Computed values

| Compound | Space group | Method | Crystal density [g/cm3] | Cohesive energy (E_coh) [eV/atom] |
|---|---|---|---|---|
| CoCs2H7 | P-42m, #111 | r2SCAN | 3.01 | 2.40 |